Simulation summary

stannite Cu2CdSnS4 [I-42m], (001) surface / r2SCAN+rVV10 / E$_{surf}$ 0.48 J/m^2
(110)-oriented monoclinic HfSnO$_4$ surface [P2/c] / r²SCAN / E$_{surf}$ 1.49 J/m^2
(100)-oriented orthorhombic HfZrRuPtSb$_2$ surface [Pmm2] / r²SCAN (remark: may be polar) / E$_{surf}$ 1.72 J/m^2
alpha-CsSb [P212121], (001) surface / r²SCAN / E$_{surf}$ 0.15 J/m^2